Computed values

When tetragonal Ba4GeP (space group No. 123) is calculated with DFT (PBEsol) (remark: doubtful), the basal-plane resistivity due to electron-phonon scattering at 300 K is 93.04 uOhm cm, the c-axis electron-phonon resistivity at 300 K is 107.9 uOhm cm, the electron-phonon mass enhancement parameter λ is 0.324 and the average distance an electron travels between collisions at 300 K is 3.698 nm.
When NbWGe (space group P-62m) is calculated with r2SCAN meta-GGA, the basal-plane resistivity due to electron-phonon scattering at 300 K is 124.1 uOhm cm, the c-axis electron-phonon resistivity at 300 K is 54.70 uOhm cm, the electron-phonon mass enhancement parameter λ is 0.424 and the average distance an electron travels between collisions at 300 K is 4.282 nm.
We ran r2SCAN meta-GGA on tetragonal Ta2SiP3 (space group No. 115) (lattice fixed to that of Hf2SiP3) and found that its basal-plane resistivity due to electron-phonon scattering at 300 K is 33.81 uOhm cm, its c-axis electron-phonon resistivity at 300 K is 143.3 uOhm cm, its electron-phonon mass enhancement parameter λ is 0.442 and its average distance an electron travels between collisions at 300 K is 5.440 nm.
When Au5Al (space group P4/mmm) (on the lattice of Pt5Al) is calculated with DFT (PBEsol), the basal-plane resistivity due to electron-phonon scattering at 300 K is 4.124 uOhm cm, the c-axis electron-phonon resistivity at 300 K is 5.212 uOhm cm, the electron-phonon mass enhancement parameter λ is 0.209 and the average distance an electron travels between collisions at 300 K is 24.85 nm.
We ran r2SCAN meta-GGA on AgCu2Sn (space group I-4m2) and found that its basal-plane resistivity due to electron-phonon scattering at 300 K is 7.720 uOhm cm, its c-axis electron-phonon resistivity at 300 K is 8.379 uOhm cm, its electron-phonon mass enhancement parameter λ is 0.344 and its average distance an electron travels between collisions at 300 K is 14.04 nm.
We ran r2SCAN meta-GGA on tetragonal CaCuIn5 intermetallic (space group No. 123) and found that its basal-plane resistivity due to electron-phonon scattering at 300 K is 14.94 uOhm cm, its c-axis electron-phonon resistivity at 300 K is 19.18 uOhm cm, its electron-phonon mass enhancement parameter λ is 0.618 and its average distance an electron travels between collisions at 300 K is 7.816 nm.
We ran DFT (PBEsol) on hexagonal Ti6BSi2 (space group No. 189) and found that its basal-plane resistivity due to electron-phonon scattering at 300 K is 66.00 uOhm cm, its c-axis electron-phonon resistivity at 300 K is 13.52 uOhm cm, its electron-phonon mass enhancement parameter λ is 0.198 and its average distance an electron travels between collisions at 300 K is 6.222 nm.
When tetragonal yttrium tantalum antimonide YTaSb (space group No. 129) (lattice fixed to that of YHfSb) is calculated with r2SCAN meta-GGA, the basal-plane resistivity due to electron-phonon scattering at 300 K is 30.11 uOhm cm, the c-axis electron-phonon resistivity at 300 K is 62.14 uOhm cm, the electron-phonon mass enhancement parameter λ is 0.337 and the average distance an electron travels between collisions at 300 K is 5.653 nm.